| compound | symmetry | theory | result |
|---|---|---|---|
| C18H32CdN6O8 | C2 | r²SCAN+rVV10 | n(C 2p) per atom summed over filled states 2.6; band center ε_2p − E_VBM of occupied C states -4.87 eV; n(O 2p) per atom summed over filled states 4.7; band center ε_2p − E_VBM of occupied O states -2.65 eV |
| BaAgGaGe2 | I-4m2 | r2SCAN | n(Ba 5p) per atom summed over filled states 6.0; centroid of the occupied Ba 5p PDOS (EF = 0) -13.86 eV; n(Ag 4d) per atom summed over filled states 9.8; centroid of the occupied Ag 4d PDOS (EF = 0) -5.18 eV; n(Ga 4s) per atom summed over filled states 1.3; centroid of the occupied Ga 4s PDOS (EF = 0) -6.33 eV |
| TiNi14Al | P4/mmm | r2SCAN | n(Ti 3d) per atom summed over filled states 3.0; centroid of the occupied Ti 3d PDOS (EF = 0) -2.81 eV; n(Ni 3d) per atom summed over filled states 8.8; centroid of the occupied Ni 3d PDOS (EF = 0) -2.27 eV; n(Al 3p) per atom summed over filled states 2.6; centroid of the occupied Al 3p PDOS (EF = 0) -4.36 eV |
| Pd12Ag3Sb | P4/mmm | r2SCAN | n(Sb 5p) per atom summed over filled states 3.0; centroid of the occupied Sb 5p PDOS (EF = 0) -4.93 eV |
| Tl2HgPaBr6 | P1 | r²SCAN+rVV10 | n(Tl 6s) per atom summed over filled states 1.9; band center ε_6s − E_VBM of occupied Tl states -5.29 eV; n(Tl 6p) per atom summed over filled states 0.9; n(Hg 5d) per atom summed over filled states 10; band center ε_5d − E_VBM of occupied Hg states -5.94 eV; n(Pa 6d) per atom summed over filled states 2.2 |
| Sr2AgAuSb2 | P-6m2 | r²SCAN+rVV10 | n(Ag 4d) per atom summed over filled states 9.9; centroid of the occupied Ag 4d PDOS (EF = 0) -5.55 eV; n(Au 5d) per atom summed over filled states 9.8; centroid of the occupied Au 5d PDOS (EF = 0) -5.27 eV; n(Sb 5s) per atom summed over filled states 1.7; centroid of the occupied Sb 5s PDOS (EF = 0) -9.99 eV |
| C6H12CoN8O8 | P-1 | r²SCAN+rVV10 | n(Co 3d) per atom summed over filled states 7.2; band center ε_3d − E_VBM of occupied Co states -1.84 eV; n(C 2p) per atom summed over filled states 2.2; band center ε_2p − E_VBM of occupied C states -5.47 eV; n(O 2p) per atom summed over filled states 4.7; band center ε_2p − E_VBM of occupied O states -4.78 eV |
| La8NiCu2 | C2/m | r2SCAN | n(La 5d) per atom summed over filled states 2.4; centroid of the occupied La 5d PDOS (EF = 0) -1.32 eV; n(La 4f) per atom summed over filled states 0.1; centroid of the occupied La 4f PDOS (EF = 0) -1.06 eV; n(Ni 3d) per atom summed over filled states 8.8; centroid of the occupied Ni 3d PDOS (EF = 0) -1.85 eV |
| Ra3CaSn2O6 | P-3m1 | r2SCAN | n(Sn 5s) per atom summed over filled states 1.3; band center ε_5s − E_VBM of occupied Sn states -4.85 eV; n(Sn 5p) per atom summed over filled states 1.6; band center ε_5p − E_VBM of occupied Sn states -2.56 eV; n(O 2p) per atom summed over filled states 5.3; band center ε_2p − E_VBM of occupied O states -2.24 eV |
| SrZn2GaSi | I4mm | r2SCAN | n(Si 3p) per atom summed over filled states 3.8; centroid of the occupied Si 3p PDOS (EF = 0) -2.94 eV |
| La6Zn5Ge | Cmmm | r2SCAN | n(La 5d) per atom summed over filled states 2.5; centroid of the occupied La 5d PDOS (EF = 0) -1.64 eV; n(La 4f) per atom summed over filled states 0.2; centroid of the occupied La 4f PDOS (EF = 0) -0.97 eV; n(Zn 3d) per atom summed over filled states 9.9; centroid of the occupied Zn 3d PDOS (EF = 0) -7.18 eV |
| ZnFeSnO4 | P4122 | r²SCAN+U | n(Zn 3d) per atom summed over filled states 9.9; band center ε_3d − E_VBM of occupied Zn states -5.87 eV; n(Fe 3d) per atom summed over filled states 6.2; band center ε_3d − E_VBM of occupied Fe states -3.24 eV; n(Sn 5s) per atom summed over filled states 0.6; band center ε_5s − E_VBM of occupied Sn states -8.07 eV |
| Y2MnIr4Ga3 | P-4m2 | r2SCAN | n(Y 4d) per atom summed over filled states 1.8; centroid of the occupied Y 4d PDOS (EF = 0) -2.86 eV; n(Mn 3d) per atom summed over filled states 5.5; centroid of the occupied Mn 3d PDOS (EF = 0) -3.01 eV; n(Ir 5d) per atom summed over filled states 8.1; centroid of the occupied Ir 5d PDOS (EF = 0) -2.71 eV |
| Y3ScAu2 | Pmc21 | r2SCAN | n(Y 4d) per atom summed over filled states 2.2; centroid of the occupied Y 4d PDOS (EF = 0) -1.73 eV; n(Sc 3d) per atom summed over filled states 1.7; centroid of the occupied Sc 3d PDOS (EF = 0) -1.21 eV; n(Au 5d) per atom summed over filled states 9.5; centroid of the occupied Au 5d PDOS (EF = 0) -5.12 eV |
| BaIrGe | P213 | r2SCAN | n(Ba 5p) per atom summed over filled states 6.0; centroid of the occupied Ba 5p PDOS (EF = 0) -13.48 eV; n(Ir 5d) per atom summed over filled states 8.4; centroid of the occupied Ir 5d PDOS (EF = 0) -2.25 eV; n(Ge 4s) per atom summed over filled states 1.6; centroid of the occupied Ge 4s PDOS (EF = 0) -8.78 eV |
| CaAgSeF | P4/nmm | r2SCAN | n(Ag 4d) per atom summed over filled states 9.9; band center ε_4d − E_VBM of occupied Ag states -3.71 eV; n(Se 4p) per atom summed over filled states 5.1; band center ε_4p − E_VBM of occupied Se states -2.18 eV; n(F 2p) per atom summed over filled states 5.8; band center ε_2p − E_VBM of occupied F states -5.68 eV |